Simulation summary

With PBEsol on r2SCAN geometries, we obtain for an extra Li atom in amorphous SiOₓ with x = 1.5 (midgap Fermi level) (remark: not checked against measurements; the glass is a bond-switching model) an energetically favoured charge state of 1 e. With HSE06 on r2SCAN geometries, we obtain for an additional Zn atom in organosilicate glass (SiCOH) with a 25% fraction of CH₂ bridging groups (midgap Fermi level) (remark: not checked against measurements; the glass is a bond-switching model; no lower charge was tried) an energetically favoured charge state of 0.00 e. Calculations on an extra Cd atom in organosilicate glass (SiCOH) with CH2 as a quarter of its bridges (Fermi level at mid-gap) with PBEsol on r2SCAN geometries (remark: not checked against measurements; the glass is a bond-switching model; no lower charge was tried) yield an energetically favoured charge state of 0.00 e. Calculations on an extra K atom in OSG (SiCOH) with a methyl group on every Si (midgap Fermi level) with DD-PBE0 on r2SCAN geometries (remark: not checked against measurements; the glass is a bond-switching model) yield an energetically favoured charge state of 1 e. Calculations on one Ru atom incorporated in the a-SiC:H network with 42% H (midgap Fermi level) with HSE06 on r2SCAN geometries (remark: not checked against measurements; the glass is a bond-switching model) yield an energetically favoured charge state of 0.00 e. With DD-PBE0 on r2SCAN geometries, we obtain for amorphous TiO₂ with one added La atom (midgap Fermi level) (remark: not checked against measurements; a learned potential made the glass) an energetically favoured charge state of 3 e. Calculations on the Ca interstitial defect in hydrogenated a-C with 36 at.% H (midgap Fermi level) with HSE06 on r2SCAN geometries (remark: not checked against measurements; the glass is a bond-switching model; charge or spin leaves the guest in some cells) yield an energetically favoured charge state of 1 e. With PBEsol on r2SCAN geometries, we obtain for an additional Sb atom in organosilicate glass (SiCOH) with a 25% fraction of CH₂ bridging groups (midgap Fermi level) (remark: not checked against measurements; the glass is a bond-switching model) an energetically favoured charge state of 0.00 e. With HSE06 on r2SCAN geometries, we obtain for V_N at an (a+c)-type threading dislocation in aluminum nitride (AlN) (P6₃mc, #186) (b = 1/3⟨11-23⟩, line direction [0001], slip plane (11̄00), lowest-energy core found, one defect every 10.0 Å along the line) (remark: not checked against measurements) a lowest-formation-energy charge state in the dislocation core, EF at midgap of 1 e, a ground-state charge of the defect in bulk material away from the dislocation, EF at the middle of the band gap of 1 e, a +3/+2 charge-state transition energy at the dislocation core, referenced to the bulk valence band edge of 1.98 eV, a +2/+1 charge-state transition energy at the dislocation core, referenced to the bulk valence band edge of 1.99 eV, a +1/-1 charge-state transition energy at the dislocation core, referenced to the bulk valence band edge of 3.54 eV and a -1/-2 charge-state transition energy at the dislocation core, referenced to the bulk valence band edge of 3.93 eV. Calculations on amorphous SnO₂ with one added Li atom (midgap Fermi level) with PBEsol on r2SCAN geometries (remark: not checked against measurements; a learned potential made the glass) yield an energetically favoured charge state of 1 e. Calculations on amorphous GeSe₂ with one added Ru atom (midgap Fermi level) with HSE06 on r2SCAN geometries (remark: not checked against measurements; a learned potential made the glass; the guest binds to a flaw of the glass in some cells) yield an energetically favoured charge state of 0.00 e. Calculations on amorphous La₂Si₂O₇ with one added Na atom (midgap Fermi level) with PBEsol on r2SCAN geometries (remark: not checked against measurements; a learned potential made the glass) yield an energetically favoured charge state of 1 e. With r2SCAN+rVV10 on r2SCAN geometries, we obtain for amorphous HfSiO₄ with one added Co atom (midgap Fermi level) (remark: not checked against measurements; a learned potential made the glass) an energetically favoured charge state of 2 e. With HSE06 on r2SCAN geometries, we obtain for an extra Na atom in hydrogenated amorphous silicon nitride (SiN:H) with 20% H (Fermi level at mid-gap) (remark: not checked against measurements; the glass is a bond-switching model; the guest binds to a flaw of the glass in some cells) an energetically favoured charge state of 1 e. Calculations on an extra Li atom in amorphous phosphosilicate with eight Si per P (midgap Fermi level) with r2SCAN (remark: not checked against measurements; the glass is a bond-switching model) yield an energetically favoured charge state of 1 e. With r2SCAN+rVV10 on r2SCAN geometries, we obtain for the Al interstitial defect in hydrogenated a-C with 36 at.% H (midgap Fermi level) (remark: not checked against measurements; the glass is a bond-switching model; no lower charge was tried; an electronic state is unsure) an energetically favoured charge state of 0.00 e. With r2SCAN+rVV10 on r2SCAN geometries, we obtain for an extra Ru atom in amorphous SiBCN with 8% H (Fermi level at mid-gap) (remark: not checked against measurements; the glass is a bond-switching model; the guest binds to a flaw of the glass in some cells) an energetically favoured charge state of 0.00 e. Calculations on amorphous La₂O₃ with one added K atom (midgap Fermi level) with HSE06 on r2SCAN geometries (remark: not checked against measurements; a learned potential made the glass) yield an energetically favoured charge state of 1 e. With HSE06 on r2SCAN geometries, we obtain for an extra Rh atom in amorphous InGaZnO4 (Fermi level at mid-gap) (remark: not checked against measurements; a learned potential made the glass) an energetically favoured charge state of 3 e. With HSE06 on r2SCAN geometries, we obtain for B_C at the C core of the basal-plane 30° Shockley partial dislocation in silicon carbide (SiC) (P6₃mc, #186) (4H polytype, Burgers vector 1/3⟨1-100⟩, line along ⟨11-20⟩, glide plane (0001), core structure: glide set, with its core atoms paired along the line, one defect per 12.3 Å of line) (remark: not checked against measurements) a lowest-formation-energy charge state in the dislocation core, EF at midgap of -1 e, a ground-state charge of the defect in bulk material away from the dislocation, EF at the middle of the band gap of -1 e, a +1/0 charge-state transition energy at the dislocation core, referenced to the bulk valence band edge of 0.83 eV, a 0/-1 charge-state transition energy at the dislocation core, referenced to the bulk valence band edge of 1.23 eV, a charge transition level ε(+1/0) in the bulk, relative to the VBM of 0.01 eV and a charge transition level ε(0/-1) in the bulk, relative to the VBM of 0.59 eV. With PBEsol on r2SCAN geometries, we obtain for the Ru interstitial defect in hydrogenated a-C with 36 at.% H (midgap Fermi level) (remark: not checked against measurements; the glass is a bond-switching model) an energetically favoured charge state of 0.00 e. With PBEsol on r2SCAN geometries, we obtain for amorphous TiSi₂O₆ with one added K atom (midgap Fermi level) (remark: not checked against measurements; a learned potential made the glass) an energetically favoured charge state of 1 e. With DD-PBE0 on r2SCAN geometries, we obtain for an extra Be atom in amorphous Si3N4 (Fermi level at mid-gap) (remark: not checked against measurements; a learned potential made the glass; no lower charge was tried; the guest binds to a flaw of the glass in some cells) an energetically favoured charge state of 2 e. Calculations on amorphous Si₃N₄ with one added Sn atom (midgap Fermi level) with r2SCAN+rVV10 on r2SCAN geometries (remark: not checked against measurements; a learned potential made the glass; no lower charge was tried; the guest binds to a flaw of the glass in some cells) yield an energetically favoured charge state of 0.00 e.